Computed values

Q: What does r2SCAN+rVV10 give for the band of the rock of CH3 bonded to N (the 2nd highest in wavenumber of 3 such; 3 modes per cell) at the reacting site after the step Mg-O-H* + Hf(NMe2)4 → Mg-O-Hf(NMe2)3* + HNMe2 (earlier: MgCp2 binds at O-H and loses Cp as CpH, then H2O replaces the grafted group's Cp with OH, releasing CpH) on α-cristobalite SiO2(101) with a single-silanol density of 4.9 nm⁻² (1.6 nm² surface cell) (remark: not checked against measurements; the product may have lower forms)?
A: The IR intensity per cell from the dynamic dipole normal to the surface is 2.8 km/mol.